DFT results

| compound | system | theory | remark | vertical level above valence band of amorphous Si3N4 (charge +2 to +1) [eV] | relaxation energy after the vertical transition (charge +2 to +1) [eV] | mass-weighted displacement ΔQ between the charge states (+2/+1) [amu^½ Å] |
|---|---|---|---|---|---|---|
| O vacancy near the interface of SiO2 on Si3N4 (model 2) | 2.2 Å from interface 1 in a-SiO2, coordinated by 2 Si | HSE06 | one site in one model; a metastable level; this method missed its lab check | 2.70 | 2.29 | 3.9 |